Calculated properties

[DFT-PBEsol] Al6SbP2As3 (P31m): Vickers hardness (empirical estimate) = 5.700 GPa, longitudinal speed of sound in a polycrystal = 5.996 km/s, transverse speed of sound in a polycrystal = 3.314 km/s, elastic Debye temperature = 386.8 K
[DFT (LDA)] ordered AlAs₀.₂₅P₀.₇₅ (P-43m, cubic): Vickers hardness (empirical estimate) = 6.890 GPa, longitudinal speed of sound in a polycrystal = 7.289 km/s, transverse speed of sound in a polycrystal = 4.056 km/s, elastic Debye temperature = 490.2 K
[r2SCAN+D3(BJ)] In₃Al₃SbP₂As₃ (P31m, trigonal): Vickers hardness (empirical estimate) = 5.304 GPa, longitudinal speed of sound in a polycrystal = 5.033 km/s, transverse speed of sound in a polycrystal = 2.774 km/s, elastic Debye temperature = 313.6 K
[DFT-PBE] ordered InSb₀.₇₅As₀.₂₅ (P-43m, cubic) (remark: doubtful): Vickers hardness (empirical estimate) = 2.476 GPa, longitudinal speed of sound in a polycrystal = 3.378 km/s, transverse speed of sound in a polycrystal = 1.756 km/s, elastic Debye temperature = 178.7 K
[DFT-PBEsol] In₄AsN₃ (P-43m, cubic): Vickers hardness (empirical estimate) = 5.479 GPa, longitudinal speed of sound in a polycrystal = 4.812 km/s, transverse speed of sound in a polycrystal = 2.350 km/s, elastic Debye temperature = 298.8 K
[DFT-PBE] Al₆P₂NAs₃ (P31m, trigonal): Vickers hardness (empirical estimate) = 7.003 GPa, longitudinal speed of sound in a polycrystal = 6.718 km/s, transverse speed of sound in a polycrystal = 3.794 km/s, elastic Debye temperature = 463.9 K